gaseous BH2F, name: fluoroborane
functional: ωB97M-V without VV10//ωB97X-D3(BJ)
μ: 0.77 D

elementary step CCHCHCCHC* + * → CHCCHCHC* + C* on Rh(111)
functional: RPBE//rev-vdW-DF2
remark: not checked against measurements
Δ_rE for separately adsorbed species: 0.08 eV

monoclinic ZrO2 in P21/c, Na on Zr's site, with the pure elements as reservoirs
functional: rev-vdW-DF2 with HSE06 band edges
remark: an unsure finite-size correction; not checked against measurements
formation energy for E_F in the middle of the band gap: 7.33 eV
lowest-formation-energy charge state at midgap: -3 e

the reaction NHN* → N2* + H* on Mo(111)
functional: r2SCAN+rVV10//rev-vdW-DF2
remark: not checked against measurements
Δ_rE for separately adsorbed species: -0.68 eV

amorphous Si3N4 surface with 4.3 NH2 nm⁻² and 4.3 NH nm⁻², reaction C4H7O2* + H2 → nPrCOOH + H* at a full inhibitor layer of butanoic acid (bound by nPrCOOH + NH2* → C4H7O2* + NH3; 4.3 per nm²), 1.16 nm² cell, gas at 10 Pa
functional: transition-state theory on optB88-vdW//r2SCAN+rVV10
remark: r2SCAN+rVV10 missed its lab check on layers' densities and losses; its edge-sharing tetrahedra may be unusually reactive; one patch of a glass that a learned potential made; the slab has a lower form
Arrhenius activation energy at 250 °C, relative to the adsorbed state: 1.93 eV
log10 of the first-order rate constant for reaction of the adsorbed species, in s⁻¹, at 250 °C: -8.7
log10 of the reverse rate constant in s⁻¹ at 250 °C: -0.8
−k_B d ln k_des/d(1/T) of the gaseous product at 250 °C: 0.91 eV
base-10 logarithm of the product desorption rate constant in s⁻¹ at 250 °C: 8.9
log10 of the reactive sticking probability at 250 °C: -21.1

isolated system of one neutral sulfur atom and one neutral cadmium atom, lowest electronic state found
functional: scalar-relativistic r2SCAN
E_HOMO at R = 1.2 Å: -6.85 eV
E_HOMO at R = 1.3 Å: -6.69 eV
E_HOMO at R = 1.4 Å: -6.56 eV
E_HOMO at R = 1.5 Å: -6.42 eV
E_HOMO at R = 1.6 Å: -6.28 eV
E_HOMO at R = 1.8 Å: -5.99 eV

gaseous Ru(CO)(PMe3), name: carbonyl(trimethylphosphine)ruthenium
functional: ωB97X-D3(BJ)
remark: a ground state's spin is unsure
distance from central Ru to ligand C: 1.763 Å
r(Ru-P): 2.153 Å
angle between the Ru–C and Ru–P bonds: 85 deg

single layer of SnS-type SnS, at +4% strain along the zigzag axis with the other axis held, in a form with the polar displacement turned along the zigzag axis, on the polar form's lattice
functional: DFT (LDA)
remark: not checked against measurements; the polar form is unstable
energy relative to the polar phase: -15.64 meV per 4-atom cell

cubic BAs in F-43m, Cr on B's site, neutral, 3 unpaired electrons, 1e20 defects/cm³
functional: PBEsol (partly with r2SCAN force constants) + T-matrix and Boltzmann transport
remark: the same calculation in r2SCAN missed its lab check; leaves out scattering by the defect's spin or reorientation; from a small supercell, whose images affect the defect strongly; rough, as an atom is too loosely held to be harmonic
mean phonon-defect scattering rate at 1.5 THz (mass perturbation only): 0.083 ns⁻¹
mean phonon-defect scattering rate at 2 THz (mass perturbation only): 0.30 ns⁻¹
mean phonon-defect scattering rate at 3 THz (mass perturbation only): 2.4 ns⁻¹
mean phonon-defect scattering rate at 4 THz (mass perturbation only): 16 ns⁻¹
mean phonon-defect scattering rate at 6 THz (mass perturbation only): 11 ns⁻¹
mean phonon-defect scattering rate at 8 THz (mass perturbation only): 4.4 ns⁻¹

vapor-phase ligand metathesis of TaF5 with AlH3 giving TaHF4 and AlH2F
functional: ωB97X-D3(BJ)
d(Ta-F) for the reacting bond of reactant 1: 1.85 Å
Mayer bond order of the reacting Ta-F bond in the first reactant: 1.07
atomic charge of Ta in the first reactant from Hirshfeld population analysis: 1.04 e
d(Al–H) of the reacting bond in the second reactant: 1.59 Å
Al-H Mayer BO (reacting bond, reactant 2): 0.95
Hirshfeld charge at the Al center of the second reactant: 0.49 e

In/Cl co-substituted rutile TiO2 (2 Ti-site In and 2 O-site Cl per 8 f.u.), lowest arrangement found, stress-free, space group Imma, the ideal rutile cell's axes a ≤ b, single domain at 0 K and fixed strain
functional: DFT-PBEsol
remark: the same calculation in r2SCAN+rVV10 missed its lab check; undoped rutile TiO2 comes out much too soft
lowest principal static dielectric constant: 36.2
second-largest principal static dielectric constant: 51.2
maximum static dielectric eigenvalue ε_max: 372

HfZrO4 in Pc, Mg on Hf's site, polar orthorhombic phase, Hf and Zr in alternate (001) planes, charge -2, atom: Hf with 7 O at 2.05 to 2.28 Å, 3.6 Å from the defect
functional: DFT-r2SCAN
net Bader charge on Hf in the ground state: 2.65 e
change in Hf Bader charge relative to the perfect crystal: -0.01 e

α-cristobalite SiO2(101) with 4.9 single silanols per nm², reaction O-SiMe2(NMe2)* + H → O-SiMe(NMe2)(CH2)* + H2 (hydrogen abstraction by a radical; following O-H* + SiMe2(NMe2)2 → O-SiMe2(NMe2)* + HNMe2; the grafted Si is bonded to one O of the surface), 1.63 nm² cell
functional: transition-state theory on RPBE//r2SCAN+rVV10
remark: not checked against measurements
log₁₀ of the rate of crossing the barrier from the gas, per free site, in s⁻¹, at p = 1 Torr and T = 100 °C: 2.3
log₁₀ of the rate of crossing the barrier from the gas, per free site, in s⁻¹, at p = 1 Torr and T = 200 °C: 3.0
log₁₀ of the rate of crossing the barrier from the gas, per free site, in s⁻¹, at p = 1 Torr and T = 300 °C: 3.4
log₁₀ of the rate of crossing the barrier from the gas, per free site, in s⁻¹, at p = 1 Torr and T = 400 °C: 3.7

H-transfer step from adsorbed CCH2CHC to the Ru(0001) surface, CCH2CHC* → CCHCHC* + H*
functional: RPBE//rev-vdW-DF2
forward activation barrier from the adsorbed reactant: 0.48 eV

amorphous InGaZnO4 (cooled at 270 K/ps), Ga atom (bonded to 5 O at 1.82 to 2.12 Å), defect-free, quenched sample 3
functional: LAK on r2SCAN geometries
remark: such values missed their lab check; a learned potential made the glass; the sign means little, as η is near 1
⁷¹Ga NMR quadrupolar coupling parameter C_Q: 24.2 MHz

polar orthorhombic (Pca21) Hf0.5Zr0.5O2 with Ce on 6.25% of the cation sites, (001) film at +3% biaxial strain, one quasi-random Hf15Zr15Ce2O64 cell, single domain, axis 1 the long one and 3 along the polarization as counted from fluorite
functional: r2SCAN+rVV10
remark: not checked against measurements
elastic modulus C44: 80 GPa
elastic modulus C55: 48 GPa
elastic modulus C66: 85 GPa

gaseous WI2
functional: PBE0-D3(BJ)
dipole moment: 1.11 D
highest occupied molecular orbital (HOMO) energy: -6.03 eV
calculated E_gap (HOMO-LUMO): 2.33 eV
E_ZPE: 2.6 kJ/mol
S°_298: 355 J/(mol K)
harmonic vibrational frequency of the most intense IR band: 230 cm^-1

hydrolytic Ge–Ge scission of Ge(SiH3)2(OH)-GeH3, a cluster model for SiGe, in water, 3 further explicit waters, in pure water, associative path
functional: LC-ωPBE-D3(BJ)/SMD//B3LYP-D4
remark: this method missed its lab check; in ωB97M-V/SMD it lies below a neighboring minimum, so is no barrier from that side
Gibbs free energy difference ΔG at 25 °C of transition state 1 (Ge-O formation accompanied by H transfer) with respect to the sum of the isolated reactants: 136.5 kJ/mol
ΔG(TS3, H transfer) vs. separated reactants at 25 °C: 147.3 kJ/mol
TS4 Gibbs energy ΔG referenced to the separate reactants at 25 °C (transfer of hydrogen): 141.8 kJ/mol

regular Al–O bond near the amorphous Al2O3/bixbyite In2O3(001) heterojunction, 0.4 Å into the amorphous Al2O3 from interface 1, total charge 0, reaction: Al-O + H2 → Al-H + H-O
functional: r2SCAN + harmonic transition-state theory
remark: one path at one site in one model; the bonds that change differ from those named; only H's modes are counted, with one too many at the saddle; no tunnelling; not checked against measurements
deuterium kinetic isotope effect (k_H/k_D) on the forward rate constant at 125 °C: 1.5
deuterium kinetic isotope effect (k_H/k_D) on the forward rate constant at 400 °C: 1.4

initially bare m-HfO2(-111) after adsorption of 10.7 HBr/nm², 1.31 nm² cell
functional: rev-vdW-DF2//r2SCAN+rVV10
remark: a rebuilt layer, which a real surface needn't reach
shift of the vacuum level from the unmodified surface, relative to the potential deep in the slab: 1.15 eV

polar orthorhombic (Pca21) HfO2 with Ti on 6.25% of the cation sites, (001) film at -1% biaxial strain, one quasi-random Hf30Ti2O64 cell, single domain, axis 1 the long one and 3 along the polarization as counted from fluorite
functional: r2SCAN+rVV10
remark: not checked against measurements
elastic modulus C44: 99 GPa
elastic modulus C55: 102 GPa
elastic modulus C66: 149 GPa

surface Sc vacancy on L1_2-Al3Sc(211) with Al/Sc termination, ideal cut, lowest-energy termination
functional: DFT-r2SCAN
remark: this method missed its lab check on pure metals' adatoms
hopping barrier along [01-1]: 2.21 eV
activation energy Q for [01-1] diffusion, formation plus migration, at exact stoichiometry and 300 °C: 2.85 eV
energy barrier for migration parallel to [01-1] from the lowest metastable minimum on the path: 1.50 eV

bare p(2×2) buckled-dimer (100) surface of silicon modified by adding 3.4 HBr per square nanometer, recoil ejection of Br from the surface, kick along the outward normal to the Br atom, which has 1 Br-Si bond to the surface and is outermost, 1.18 nm² cell at 0 K, one trajectory after a recoil of 5.01 eV
functional: r2SCAN molecular dynamics
peak restoring force on Br: 2.30 eV/Å
outward z-displacement of Br at max. force: 0.75 Å
polar emission angle as the Br comes clear of the surface: 21 deg
kinetic energy of Br parallel to the surface at the moment of escape: 0.09 eV
kinetic energy of the substrate when Br clears the surface: 0.42 eV
displacement of the most displaced slab atom as the bromine atom clears the surface: 0.35 Å

amorphous In-Ga-Zn oxide (In:Ga:Zn = 1:1:4), O atom (bonded to 1 In, 2 Ga and 1 Zn at 1.89 to 2.17 Å), defect-free, quenched sample 3
functional: r2SCAN with semicore states
remark: such values missed their lab check; a learned potential made the glass
NQCC C_Q for ¹⁷O: 1.27 MHz

gaseous Ti2(C6H18N4Si)2(NMe2)4 in the saturated vapor over solid Ti2(C6H18N4Si)2(NMe2)4 (C6H18N4Si has SMILES CN(C)[Si]([N-2])(N(C)C)N(C)C), molecular crystal, space group P-1, 1 formula unit per primitive cell
functional: r2SCAN-D4//rev-vdW-DF2
remark: the same calculation in rev-vdW-DF2 missed its lab check on differences between like compounds; melting and decomposition are ignored; this method overstates metal-organics' vapor pressures, on average over tenfold
mol. frac. at temp. where VP is 1 Torr: 1

monoclinic HfO2, space group P21/c, with La on 12.5% and Mo on 6.25% of cation sites, stress-free, one quasi-random Hf26La4Mo2O64 cell
functional: r2SCAN+rVV10
remark: the monoclinic phase is strongly distorted
effective number of nearest neighbors of O: 2.9
average bond distance of O to its bonded neighbors: 2.096 Å

oxygen vacancy (V_O) close to the interface between amorphous HfO2 and amorphous Al2O3, 3.0 Å into the amorphous HfO2 from interface 2, at a site bonded to 2 Hf, Fermi level at the VBM of amorphous HfO2, against O2 molecules
functional: HISS
remark: one site in one model; not checked against measurements
E^f (q = +1): 2.20 eV
E^f (q = 0): 7.02 eV

vapor-phase ligand metathesis of WF6 with SiCl4 giving WClF5 and SiCl3F
functional: ωB97M-V//ωB97X-D3(BJ)
remark: not checked against measurements
enthalpy barrier at 298 K with respect to the free reactants on the singlet potential energy surface: 134.3 kJ/mol

amorphous InZnO_x (In/Zn = 1/2), O atom (bonded to 2 In and 2 Zn; 3.66 Å from the defect) at an O vacancy holding one H (charge +1; as H on metal; the missing O was bonded to 1 In and 3 Zn; nearest metals Zn at 1.6 Å, Zn at 2.3 Å, In at 2.3 Å, Zn at 2.9 Å and Zn at 3.6 Å)
functional: HSE06 on r2SCAN geometries
remark: such values missed their lab check; a learned potential made the glass; includes a lasting rearrangement of the glass
NQCC C_Q for ¹⁷O: -2.85 MHz

C54-titanium disilicide, Al(Ti)–v(Ti) pair, in the lowest form on its migration path
functional: RPBE
remark: a rival form or path lies close; not checked against measurements
lowest principal value of the force dipole tensor (positive when it dilates the crystal): -5.9 eV
middle principal value of the elastic dipole tensor P_ij (positive = expands the crystal): -0.7 eV
highest principal component of the elastic dipole tensor, P_max (positive for expansion of the host): 1.8 eV

the fifth transition state in the aqueous cleavage of the Si-N bond of Si(OSiH3)(NH2)2-NHSiH3 (a cluster model of silicon oxynitride) by H3PO4, 3 further explicit waters, etchant at 1 mol/L, associative path; at this point: Si-N breaks
functional: ωB97M-V/SMD//B3LYP-D4
Wiberg bond index of the Si–N bond to the leaving group: 0.05
IAO charge on the central Si atom: 1.82 e
intrinsic atomic orbital (IAO) charge of the departing nitrogen: -1.03 e

a-TiO2 with an OH site density of 4.1 sites/nm², tetraisopropoxohafnium adsorbed, 1.46 nm² cell
functional: ωB97M-V//r2SCAN+rVV10
remark: not checked against measurements; one patch of a glass that a learned potential made
molecular ΔE_ads (negative for binding): -3.09 eV